Simulation summary

Cs2PtTe2S (P21/m) / r2SCAN+rVV10 / D$_{calc}$: 5.85 g/cm³ / ΔE vs. competing phases: 11 meV/atom / crystal binding energy relative to isolated atoms: 3.56 eV per atom
Zr$_2$PO$_2$ (P$\bar{3}$m1) / r2SCAN / D$_{calc}$: 5.72 g/cm³ / ΔE vs. competing phases: 229 meV/atom / crystal binding energy relative to isolated atoms: 6.73 eV per atom / electronic density of states at the Fermi level N(E$_F$): 0.29 per eV per atom
Cu$_7$Se$_4$ (R$\bar{3}$m) / r2SCAN / D$_{calc}$: 6.33 g/cm³ / ΔE vs. competing phases: 27 meV/atom / crystal binding energy relative to isolated atoms: 3.54 eV per atom / electronic density of states at the Fermi level N(E$_F$): 0.33 per eV per atom
CsCuSc$_2$Se$_4$ (Cmcm) / r2SCAN+rVV10 / D$_{calc}$: 5.12 g/cm³ / ΔE vs. competing phases: 64 meV/atom / crystal binding energy relative to isolated atoms: 4.57 eV per atom
LaAl$_2$As$_3$ (Cmc2$_1$) / r2SCAN / D$_{calc}$: 4.32 g/cm³ / ΔE vs. competing phases: 181 meV/atom / crystal binding energy relative to isolated atoms: 4.14 eV per atom
Zn2Ga4Se5S3 (Cm) / r2SCAN / D$_{calc}$: 4.68 g/cm³ / ΔE vs. competing phases: 16 meV/atom / crystal binding energy relative to isolated atoms: 3.36 eV per atom
CmHf16V(CN2)9N18 (P3) / r2SCAN / D$_{calc}$: 7.98 g/cm³ / ΔE vs. competing phases: 14 meV/atom / crystal binding energy relative to isolated atoms: 6.82 eV per atom
Mg$_7$Ti$_{10}$N$_{18}$ (C2) / r2SCAN / D$_{calc}$: 4.28 g/cm³ / ΔE vs. competing phases: 21 meV/atom / crystal binding energy relative to isolated atoms: 5.71 eV per atom
YRhAuSi (Cmcm) / PBEsol / D$_{calc}$: 9.46 g/cm³ / ΔE vs. competing phases: 32 meV/atom / electronic density of states at the Fermi level N(E$_F$): 0.52 per eV per atom
Rb$_2$B$_3$C$_{22}$ (P$\bar{6}$2m) / r2SCAN / D$_{calc}$: 1.94 g/cm³ / ΔE vs. competing phases: 22 meV/atom / crystal binding energy relative to isolated atoms: 7.02 eV per atom
Ti$_5$CN$_3$ (R3m) / r2SCAN / D$_{calc}$: 5.08 g/cm³ / ΔE vs. competing phases: 76 meV/atom / crystal binding energy relative to isolated atoms: 6.59 eV per atom / electronic density of states at the Fermi level N(E$_F$): 0.33 per eV per atom
SrGa$_2$O$_4$ (Pnma) / r2SCAN / D$_{calc}$: 6.26 g/cm³ / ΔE vs. competing phases: 95 meV/atom / crystal binding energy relative to isolated atoms: 5.02 eV per atom
ScZr2As (P42/n) / r2SCAN / D$_{calc}$: 6.02 g/cm³ / ΔE vs. competing phases: -14 meV/atom / crystal binding energy relative to isolated atoms: 5.42 eV per atom / electronic density of states at the Fermi level N(E$_F$): 0.62 per eV per atom
ZnPdSe2 (P42/mmc) / r2SCAN / D$_{calc}$: 6.10 g/cm³ / ΔE vs. competing phases: 80 meV/atom / crystal binding energy relative to isolated atoms: 3.20 eV per atom
LaNbO$_4$ (I4$_1$/a) / r2SCAN / D$_{calc}$: 5.79 g/cm³ / ΔE vs. competing phases: -82 meV/atom / crystal binding energy relative to isolated atoms: 7.03 eV per atom; vs measured: LaNbO4 (monoclinic, C2/c): density = 5.906 g/cm³ (powder, X-ray density, XRD unit cell)
Cu2CoSiO4 (Pmn21) / r2SCAN+U / D$_{calc}$: 5.20 g/cm³ / ΔE vs. competing phases: 141 meV/atom